Q: What does r2SCAN+rVV10 give for aluminum substituted on the hafnium site at the 180° domain wall on (100) in ferroelectric Pca2_1 HfO$_2$ (tetragonal order retained and polar layers in registry across the DW, defect charge -1, site (0.5, 0, 0.5) of the nonpolar reference cell, 1 defect/51 Å² of DW, DW propagation by intra-tetrahedral O displacement) (remark: not checked against measurements; the wall slides freely from some places; the fixed cell favours places midway through a step; depends on the cell's width; uncorrected for its images' field, which can attract the wall)?
A: The overall barrier to wall passage through the defect, lower-barrier direction is 0.850 eV and the overall activation energy for the domain wall to cross the defect, harder direction is 0.853 eV.

Task: estimate the HSE06 on r2SCAN+rVV10 geometries result for Al in place of Zr at the 180° domain wall on (100) in polar orthorhombic (Pca21) ZrO2 (with the tetragonal pattern reversed and the polar layers in register, charge -1, defect at (0, 0, 0) of the non-polar parent's cell, one defect per 51 Å² of wall, wall moving with oxygen crossing the cation plane) (remark: not checked against measurements; the wall slides freely from some places; uncorrected for its images' field, which can attract the wall).
Answer: overall barrier to wall passage through the defect, lower-barrier direction 0.301 eV and overall activation energy for the domain wall to cross the defect, harder direction 0.477 eV

Task: estimate the PBEsol on r2SCAN+rVV10 geometries result for Y in place of Zr paired with a vacancy of O at the 180° domain wall on (100) in polar orthorhombic (Pca21) ZrO2 (with the tetragonal pattern reversed and the polar layers in register, charge +1, defect at (0, 0, 0) and (-0.25, -0.25, 0.25) of the non-polar parent's cell, 3-fold O site, one defect per 51 Å² of wall, wall moving with oxygen crossing the cation plane) (remark: not checked against measurements; the wall slides freely from some places; uncorrected for its images' field, which can attract the wall).
Answer: overall barrier to wall passage through the defect, lower-barrier direction 1.110 eV and overall activation energy for the domain wall to cross the defect, harder direction 1.167 eV

Task: estimate the r2SCAN on r2SCAN+rVV10 geometries result for substitutional Al on the Hf site paired with one oxygen vacancy at the head-to-tail 90° (011) domain wall in Pca2₁ Hf$_{0.5}$Zr$_{0.5}$O$_2$ (a twin that exchanges b and c, by the operation (a,c,b), cations ordered in planes that alternate along a, charge +1, defect at (0, 0, 0) and (0.25, -0.25, -0.25) of the non-polar parent's cell, 3-fold O site, one defect per 75 Å² of wall, wall moving with oxygen staying in its cation tetrahedron) (remark: not checked against measurements; the periodic cell distorts the wall's potential step; the wall slides freely from some places; only estimated from the clean wall's barrier; uncorrected for its images' field, which can attract the wall).
Answer: overall barrier to wall passage through the defect, lower-barrier direction 0.829 eV and overall activation energy for the domain wall to cross the defect, harder direction 0.829 eV

Q: What does r2SCAN on r2SCAN+rVV10 geometries give for polar orthorhombic Pca2₁ HfO$_2$ with an O vacancy at the 180° domain wall on (100) (with the tetragonal pattern reversed and the polar layers in register, charge +1, defect at (0.25, 0.75, 0.25) of the non-polar parent's cell, 3-fold O site, one defect per 51 Å² of wall, wall moving with oxygen crossing the cation plane) (remark: not checked against measurements; the wall slides freely from some places; uncorrected for its images' field, which can attract the wall)?
A: The overall barrier to wall passage through the defect, lower-barrier direction is 0.704 eV and the overall activation energy for the domain wall to cross the defect, harder direction is 0.716 eV.

Q: What does r2SCAN+rVV10 give for the F-on-O substitution at the (101) wall between head-to-tail 90° domains in tetragonal PbTiO$_3$ (net defect charge +1, site x = 0, y = 0.5, z = 0.5 in the nonpolar parent's cell, 89 Å² of domain boundary per defect) (remark: not checked against measurements; the periodic cell distorts the wall's potential step; uncorrected for its images' field, which can attract the wall; a lower bound)?
A: The overall barrier to wall passage through the defect, lower-barrier direction is 0.075 eV and the overall activation energy for the domain wall to cross the defect, harder direction is 0.092 eV.

Q: What does PBEsol on r2SCAN+rVV10 geometries give for La in place of Hf paired with a vacancy of O at the 180° domain wall on (100) in polar orthorhombic (Pca21) Hf0.5Zr0.5O2 (with the tetragonal pattern reversed and the polar layers in register, cations ordered in planes that alternate along c, charge +1, defect at (0, 0, 0) and (0.25, -0.25, 0.25) of the non-polar parent's cell, 3-fold O site, one defect per 51 Å² of wall, wall moving with oxygen crossing the cation plane) (remark: not checked against measurements; the defect changes its form as the wall passes; a layer can be half reversed, so the wall's places are only nominal; the defect's form is only metastable; the wall slides freely from some places; a well on the path isn't counted; uncorrected for its images' field, which can attract the wall)?
A: The overall barrier to wall passage through the defect, lower-barrier direction is 1.481 eV and the overall activation energy for the domain wall to cross the defect, harder direction is 1.498 eV.

Task: estimate the PBEsol on r2SCAN+rVV10 geometries result for Mg in place of Ti paired with a vacancy of O at the head-to-tail 90° domain wall on (101) in tetragonal PbTiO3 (charge 0, defect at (0.5, 0.5, 0.5) and (0.5, 0.5, 0) of the non-polar parent's cell, one defect per 89 Å² of wall) (remark: not checked against measurements; a lower bound).
Answer: overall barrier to wall passage through the defect, lower-barrier direction 0.349 eV, overall activation energy for the domain wall to cross the defect, harder direction 0.462 eV and activation energy for motion of an equal area of pristine domain wall 0.047 eV